Task: estimate the r2SCAN+DMFT at 600 K with a fixed double counting, paramagnetic, from the conductivity under 0.5 eV result for L10 AlMn (double counting: fixed, bands: r2scan, kelvin: 600, wavelength: 5000).
Answer: DMFT plasma energy from the partial conductivity sum rule with a cutoff of 0.5 eV 3.83 eV

Q: What does r2SCAN+DMFT at 600 K with a fixed double counting, paramagnetic, from the conductivity under 0.5 eV give for CoFe₃Y₂ in R3̄m (double counting: fixed, bands: r2scan, kelvin: 600, wavelength: 5000)?
A: The DMFT plasma energy from the partial conductivity sum rule with a cutoff of 0.5 eV is 4.22 eV.

Q: What does r2SCAN+DMFT at 600 K with no U on the anions and a fixed double counting, paramagnetic, from the conductivity under 0.5 eV give for Fe₄DyTe₄ in Cmmm (double counting: fixed, bands: r2scan, kelvin: 600, wavelength: 5000)?
A: The DMFT plasma energy from the partial conductivity sum rule with a cutoff of 0.5 eV is 2.16 eV.

Task: estimate the r2SCAN+DMFT at 600 K with no U on the anions, paramagnetic, from the conductivity under 0.5 eV result for Ti₉Mg₇N₁₆ in R3̄m (double counting: following, bands: r2scan, kelvin: 600, wavelength: 5000).
Answer: DMFT plasma energy from the partial conductivity sum rule with a cutoff of 0.5 eV 2.73 eV

Q: What does r2SCAN+DMFT at 600 K with no U on the anions, paramagnetic, from the conductivity under 0.5 eV give for V₃N₂ in R3̄c?
A: The DMFT plasma energy from the partial conductivity sum rule with a cutoff of 0.5 eV is 4.03 eV.

Task: estimate the r2SCAN+DMFT at 600 K with no U on the anions, paramagnetic, from the conductivity under 0.5 eV result for GaNi₁₁Ge₆O₂₄ in P3̄m1 (double counting: following, bands: r2scan, kelvin: 600, wavelength: 5000).
Answer: DMFT plasma energy from the partial conductivity sum rule with a cutoff of 0.5 eV 1.75 eV

Q: What does r2SCAN+DMFT at 600 K with no U on the anions, paramagnetic, from the conductivity under 0.5 eV give for Ni₂TlO₄ in Fd3̄m (double counting: following, bands: r2scan, kelvin: 600, wavelength: 5000)?
A: The DMFT plasma energy from the partial conductivity sum rule with a cutoff of 0.5 eV is 2.19 eV.

Q: What does r2SCAN+DMFT at 600 K with a fixed double counting, paramagnetic, from the conductivity under 0.5 eV give for MnMgGe in P4/nmm (double counting: fixed, bands: r2scan, kelvin: 600, wavelength: 5000)?
A: The DMFT plasma energy from the partial conductivity sum rule with a cutoff of 0.5 eV is 2.73 eV.

Task: estimate the r2SCAN+DMFT at 600 K with a fixed double counting, paramagnetic, from the conductivity under 0.5 eV result for SrLa3Mn4Sn4 in P4/nmm (double counting: fixed, bands: r2scan, kelvin: 600, wavelength: 5000).
Answer: DMFT plasma energy from the partial conductivity sum rule with a cutoff of 0.5 eV 2.40 eV

Task: estimate the r2SCAN+DMFT at 600 K with no U on the anions, paramagnetic, from the conductivity under 0.5 eV result for Ti₄ON₄ in I4/mmm (double counting: following, bands: r2scan, kelvin: 600, wavelength: 633).
Answer: DMFT plasma energy from the partial conductivity sum rule with a cutoff of 0.5 eV 4.28 eV

Q: What does r2SCAN+DMFT at 600 K with no U on the anions, paramagnetic, from the conductivity under 0.5 eV give for VWO4 in Cmmm (double counting: following, bands: r2scan, kelvin: 600, wavelength: 633) (remark: as a metal, which may be false)?
A: The DMFT plasma energy from the partial conductivity sum rule with a cutoff of 0.5 eV is 0.84 eV.

Q: What does r2SCAN+DMFT at 600 K with no U on the anions, paramagnetic, from the conductivity under 0.5 eV give for TaHf₂Sc₇N₁₀ in P2/m (double counting: following, bands: r2scan, kelvin: 600, wavelength: 633)?
A: The DMFT plasma energy from the partial conductivity sum rule with a cutoff of 0.5 eV is 5.21 eV.